Computed values

Ge<sub>2</sub>MgRh<sub>2</sub>Sr (P-3m1) by PBEsol+DMFT -> largest paramagnetic-state d-shell local moment at long times 0.049 Bohr magnetons, largest equal-time local magnetic moment of any d shell 1.103 Bohr magnetons, effective mass enhancement 1.062
ramsdellite TiO2 (Pnma), at 20 GPa by HSE06+BSE -> E<sub>B</sub> of the lowest-lying direct exciton 0.447 eV, lowest bright exciton energy 3.479 eV, refractive index at 589 nm including excitonic effects 2.733 [experiment: TiO2 (phase not stated) at ambient pressure: refractive index 2.9 (at 488 nm, 298 K); TiO2 (rutile, P42/mnm) at ambient pressure: exciton binding energy 4 meV (1.6 K, approximate, 1s exciton peak below main edge, wavelength-modulated optical absorption)]
alpha-stannous sulfide, +1.5% equibiaxial strain in (001) by DFT (r2SCAN) (remark: without LO-TO splitting) -> ω<sub>max</sub>(Γ) 295 cm⁻¹
Cd<sub>2</sub>Hg<sub>3</sub>Se<sub>5</sub> (R3m) by DFT (PBEsol) -> E<sub>f</sub> -0.35 eV/atom